First-principles data

| Formula | Case | Theory | Remark | Result |
|---|---|---|---|---|
| CH₃CH* → CH₃C* + H* on Rh(111) | - | harmonic transition-state theory on r2SCAN+rVV10//rev-vdW-DF2 | the same calculation in rev-vdW-DF2 missed its lab check on barriers; the slab's lower magnetic state isn't used | log10 of the forward rate constant in s⁻¹ (200 °C) 13.0; log10 of the forward rate constant in s⁻¹ (300 °C) 13.1; log10 of the forward rate constant in s⁻¹ (400 °C) 13.1; log10 of the backward rate constant in s⁻¹ (300 °C, per site at unit coverages) 5.2 |
| the reaction C2H2* → CHC* + H* on Mo(111) | - | harmonic transition-state theory on RPBE//rev-vdW-DF2 | - | log10 of the forward rate constant in s⁻¹ (200 °C) 8.7; log10 of the forward rate constant in s⁻¹ (300 °C) 9.5; log10 of the forward rate constant in s⁻¹ (400 °C) 10.1; log10 of the backward rate constant in s⁻¹ (300 °C, per site at unit coverages) 5.4; log10 of the reaction probability per collision from the gas (300 °C) 0.0 |
| reaction H2* → 2 H* on Ni-terminated δ-Ni2Si(100) (axes b < a < c) | - | harmonic transition-state theory on rev-vdW-DF2 | this method missed its lab check on barriers | log10 of the forward rate constant in s⁻¹ (200 °C) 9.3; log10 of the forward rate constant in s⁻¹ (300 °C) 10.0; log10 of the forward rate constant in s⁻¹ (400 °C) 10.5; log10 of the backward rate constant in s⁻¹ (300 °C, per site at unit coverages) 10.1; log10 of the reaction probability per collision from the gas (300 °C) -0.3 |
| the reaction RuCp2* + H* → Ru(Cp)* + CpH* on Ru(0001) precovered with 7.5 H per nm² | 1.59 nm² cell | harmonic transition-state theory on r2SCAN+rVV10//rev-vdW-DF2 | the same calculation in rev-vdW-DF2 missed its lab check on clean surfaces' barriers; the path may rise further; only an estimate, as no saddle converged; may be too fast, as any rise to the separated fragments isn't counted | log10 of the forward rate constant in s⁻¹ (200 °C, per site at unit coverages) -8.7; log10 of the forward rate constant in s⁻¹ (300 °C, per site at unit coverages) -5.0; log10 of the forward rate constant in s⁻¹ (400 °C, per site at unit coverages) -2.3 |